Calculated properties

| Formula | Space group | Method | Result |
|---|---|---|---|
| LaIn2Sn2 | Cmcm | r2SCAN | interband imaginary permittivity ε″ at 3 eV 13; interband imaginary permittivity ε″ at 5 eV 4.7 |
| orthorhombic Y4SiSe2 | Cmcm | r²SCAN+rVV10 | avg. Bader vol. (Y) 18.8 Å3; avg. Bader vol. (Si) 38.8 Å3; avg. Bader vol. (Se) 31.4 Å3 |